Calculated properties

crystal, case, theory, remark, result
F-terminated m-HfO2(-111) (18.3 F nm⁻²), "reaction Hf* + 4 F* + SiI4(g) → Hf vacancy + HfF3I(g) + SiFI3(g) at a top Hf atom (originally bonded to already come out onto the surface, 6.3 Å from its site, and has 6 F), 1.31 nm² cell of a rebuilt version of the surface", r2SCAN+rVV10, "this method missed its lab check on which materials etch; the surface has many rebuilt forms, and lower ones may exist; the surface is metastable, as it has a lower form", "overall reaction energy, normalized per atom removed 2.59 eV"
rhombohedral moly disulfide, "tungsten at an interstitial site (W_i), best-case growth conditions for incorporation, μ_W = 0 eV with the elemental standard state as zero", r2SCAN+rVV10 with HSE06 band edges, a lower state may be missing; not checked against measurements, "E_f(q = +2, EF = E_VBM) 2.62 eV; E_f(q = +1, EF = E_VBM) 3.19 eV; E_f(q = 0, EF = E_VBM) 4.18 eV; ΔHf (EF = E_VBM + Eg/2) 3.90 eV"
gaseous InH2Br, name: bromodihydridoindium, CCSD(T)//ωB97X-D3(BJ), not checked against measurements, IP_vert 10.21 eV; adiabatic ionization energy 9.77 eV; EA (vertical) 0.50 eV; adiabatic electron affinity EA_ad 1.12 eV; anion VDE 1.97 eV
oxygen interstitial in a-InGaZnO4, "peroxide site, bond lengths at q = 0: O(1)–Ga 1.88 Å, O(1)–Zn 1.98 Å, O(2)–Zn 2.02 Å, O(2)–In 2.45 Å", HISS, "a learned potential made the glass; not checked against measurements, and a related check on crystals missed; a single hole may be bound too weakly; one site in one model; includes a lasting rearrangement of the glass", U_eff -0.41 eV
MoCl3 adsorbed on Si-terminated hexagonal MoSi2(10-11), -, r2SCAN+rVV10//rev-vdW-DF2, "the same calculation in rev-vdW-DF2 missed its lab check on binding energies; the surface itself rearranges; some starts fell apart, so it may be short-lived", adsorption free energy in the harmonic approximation at 200 °C and 10 Pa -2.10 eV; adsorption free energy in the harmonic approximation at 300 °C and 10 Pa -1.81 eV; adsorption free energy in the harmonic approximation at 400 °C and 10 Pa -1.52 eV
SiH2F* → SiHF* + H* on the Si-terminated NiSi2(111) surface, -, r2SCAN+rVV10//rev-vdW-DF2, not checked against measurements, reaction energy for separately adsorbed reactants and products 0.04 eV
bare bixbyite-type In2O3(111), "top In atom (originally bonded to 5 O) carrying 3 Cl and 1 py (the surface has 3 H on its O atoms; py = pyridine), periodic surface cell, 1.78 nm² in area", r2SCAN+rVV10, a state may be metastable, atomic charge of In from Bader analysis 1.77 e; net Bader charge of all ligands -1.73 e; outward shift of the In atom 2.64 Å; length of the shortest bond between In and a surface atom 2.14 Å; number of unbroken bonds between the In atom and the surface 1
Si (elemental silicon), "chromium–carbon complex (Cr_i–C_Si), charge 0, spin 2, about Cs symmetry, nucleus: C with 3 Si at 1.91 to 1.94 Å and 1 Cr at 2.08 Å, part of the defect, 2.08 Å from the atom with the most spin", r2SCAN on HSE06 geometries, -, Voronoi spin population of the atom -0.043 electrons
"SiOCH, modeled as methylated amorphous SiO2 with 2.8 Si-CH3 and 1.4 OH per nm²", "reaction AlH3(NMe3) → AlH3* + NMe3 (AlH3(NMe3) = trihydrido(trimethylamine)aluminium), 1.45 nm² of surface per supercell", optB88-vdW//r2SCAN+rVV10, r2SCAN+rVV10 missed its lab check on barriers; one patch of a glass that a learned potential made; the saddle may be that of another motion; the slab may have a lower form, "reaction barrier from the adsorbed state 0.89 eV; transition-state level, with the zero of energy at the separated reactants -0.06 eV"
gas-phase ion-pair formation e⁻ + Al(tBu)Cl2 → AlCl2⁻ + tBu⁺ + e⁻, -, r2SCAN-D4//ωB97X-D3(BJ), not checked against measurements, thermochemical reaction threshold ΔE(0 K) 7.34 eV
gas-phase reaction MoCl5 + cyclo[CH2SiH2CH2SiH2] → Mo(CH2SiH2CH2SiH2Cl)Cl4, second reactant: a molecular model of a carbosilane ring of two Si; surface modeled: a low-k organosilicate, transition-state theory with Eckart tunneling on ωB97M-V//ωB97X-D3(BJ) (ωB97X-V for some structures), not checked against measurements, "log10 P_rxn (per collision, T = 100 °C, high-pressure limit) -16.9; log10 P_rxn (per collision, T = 200 °C, high-pressure limit) -14.6; log10 P_rxn (per collision, T = 300 °C, high-pressure limit) -13.1; log10 P_rxn (per collision, T = 400 °C, high-pressure limit) -12.0"
anatase TiO2(001) surface hydroxylated with 4.7 singly coordinated (terminal) OH per nm², "reaction (O)2TiCl2* + H2O → (O)2TiCl(OH)* + HCl (co-reactant's ligand exchange; following O-H* + TiCl4 → O-TiCl3* + HCl and then O-H* + O-TiCl3* → (O)2TiCl2* + HCl; the grafted Ti is bonded to two O of the surface), slab model with a 1.28 nm² lateral cell", r2SCAN+rVV10, -, length of the newly formed Ti-O bond in the product 1.81 Å